Q: What does r2SCAN give for Cu2NiHf [Pmmn, no. 59]?
A: The phonon-limited resistivity at 300 K along the most conductive direction (r2SCAN) is 14.92 uOhm cm, the r2SCAN electrical resistivity anisotropy ratio (max/min) is 2.42, the phonon contribution to the resistivity at 77 K (Ziman formula, r2SCAN meta-GGA) is 4.14 uOhm cm, the r2SCAN phonon-limited TCR at 300 K is 0.355 % per K, the Drude mean free time of electrons at 300 K from the r2SCAN functional is 12.0 fs and the r2SCAN plasma frequency is 4.14 eV.